crystal & symmetry & method & remark & elastic stiffness coefficient c$_{33}$ [GPa] & elastic stiffness coefficient c$_{44}$ [GPa] & elastic stiffness coefficient c$_{66}$ [GPa] & observed \\
\hline
Bi2Ge3O9 & P63/m & vdW-DF3-opt2 & - & 79.7 & 26.8 & 42.5 & - \\
cubic Sc$_{2}$O$_{3}$ & - & r2SCANh & - & 295 & 95.4 & 95.4 & - \\
NaCl-type SrSe & - & B3LYP & - & 89.4 & 23.1 & 23.1 & - \\
L12 FeNi3 & Pm-3m & PBE+D3 & - & 302 & 147 & 147 & C44 = 124 GPa (298 K) \\
LiCrGe2O6 & P21/c & r2SCAN+U & - & 178 & 63.7 & 73.2 & - \\
CuAs$_{2}$O$_{4}$ & P4$_{2}$/mbc & BLYP & it relaxed far from the starting structure & 107 & 2.8 & 2.2 & - \\
Ti2AlN & P63/mmc & revPBE+D3 & - & 327 & 150 & 136 & - \\
MnP-type NiSi & Pnma & revTPSS & - & 253 & 126 & 150 & - \\